Computed values

| formula | case | functional | remark | solution energy E_sol of La from hexagonal La2O3, with release of monoclinic HfO2 [eV per La] | Δ(E_vac,near − E_vac,far) on doping (faces near to and far from the dopants) [eV] |
|---|---|---|---|---|---|
| freestanding Hf0.5Zr0.5O2 membrane with (111) faces and 6 cation layers, derived from the monoclinic P21/c polymorph | Hf/Zr alternating plane by plane, clean surfaces, 2 substitutional La at Hf sites with 1 O vacancy in a 49 Å² lateral cell, dopants in the surface cation layer | r2SCAN+rVV10 | not checked against measurements | -0.791 | -0.59 |